Computed values

With B3LYP, we obtain for ordered Mg0.5Zn0.5S [Pna21] a calculated band gap of 4.17 eV.

Calculations on ordered Sr0.75Ca0.25O [Cmmm] with HSE06 yield a calculated band gap of 4.80 eV.

Calculations on chalcopyrite CdSiSb2 with DD-RSH-CAM with spin-orbit coupling yield a calculated band gap of 0.80 eV.

Calculations on chalcopyrite ZnGeSb2 [I-42d] with HSEsol yield a calculated band gap of 0.61 eV.

With r²SCANh, we obtain for LiMgBN2 [I-4m2] a calculated band gap of 3.66 eV.

Calculations on SrPbO2 [C2/c] with HSE06 yield a calculated band gap of 2.16 eV.

Calculations on Ag2GaBO4 [I-4] with HSE06 yield a calculated band gap of 2.07 eV.

Calculations on MgTaRh2 [I4/mmm] with r2SCAN yield a calculated band gap of 0.00 eV.